tantalum nitride (space group P6̄2m), C interstitial migration, C sitting on an N site, N displaced, slowest direction, in-plane (001) by RPBE + harmonic transition-state theory on rescaled r²SCAN geometries and vibrations (remark: not checked against measurements; the lowest interstitial has a host atom off its site, which may take a high barrier to reach; in the undisturbed crystal it would dissolve less, bind to vacancies much more strongly and perhaps move faster; one saddle of the network is mostly a move of host atoms, with an assumed prefactor; a lower path may have been missed; most of the impurity would be trapped at vacancies, so a measured diffusivity would be lower; reaching this path from the most stable site may cost more) => log₁₀ D (D in m²/s) at 100 °C -69.2, log₁₀ D (D in m²/s) at 400 °C -41.1, log₁₀ D (D in m²/s) at 800 °C -28.1, apparent activation energy of the diffusion coefficient at 400 °C 4.67 eV, log10 D0 (D0 in m²/s, T = 400 °C) -6.2
one additional F atom incorporated in an amorphous Ta₅₀C₂₅N₂₅ matrix, averaged over structural models, excluding tunneling by RPBE + harmonic transition-state theory on rescaled r²SCAN geometries and vibrations (remark: not checked against measurements; a site's energy may be too low, if the glass itself settled; a most stable site has a host atom moved to another place, and a lower one may have been missed; an unconverged hop may be higher; the glass itself settled at a site, which makes this unsure; for H in metallic glasses such barriers are mostly above the measured ones; a learned potential made the glass; may be off by several orders of magnitude) => log10 diffusivity (m²/s, 25 °C) -53.3, log10 diffusivity (m²/s, 100 °C) -44.0, log10 diffusivity (m²/s, 400 °C) -27.5
Ni2Al3 (space group P-3m1), N migration by the interstitial mechanism, in the fastest direction, within the (001) plane by PBEsol + harmonic transition-state theory on rescaled r²SCAN geometries and vibrations (remark: not checked against measurements; the lowest interstitial has a host atom off its site, which may take a high barrier to reach; in the undisturbed crystal it would dissolve less, bind to vacancies more strongly and perhaps move faster; the barrier within one plane is at rougher settings; one hop wasn't confirmed by a DFT saddle, so a barrier may be higher; reaching this path from the most stable site may cost more) => log₁₀ D (D in m²/s) at 100 °C -16.1, log₁₀ D (D in m²/s) at 400 °C -12.4, log₁₀ D (D in m²/s) at 800 °C -10.7, apparent activation energy of the diffusion coefficient at 400 °C 0.61 eV, log10 D0 (D0 in m²/s, T = 400 °C) -7.9
one additional B atom incorporated in an amorphous WN matrix, averaged over structural models, excluding tunneling by r²SCAN + harmonic transition-state theory (remark: not checked against measurements; a most stable site has a host atom moved to another place, and a lower one may have been missed; one hop may have a higher saddle; an unconverged hop may be higher; for H in metallic glasses such barriers are mostly above the measured ones; a learned potential made the glass; may be off by several orders of magnitude) => log10 diffusivity (m²/s, 25 °C) -61.7, log10 diffusivity (m²/s, 100 °C) -50.6, log10 diffusivity (m²/s, 400 °C) -31.0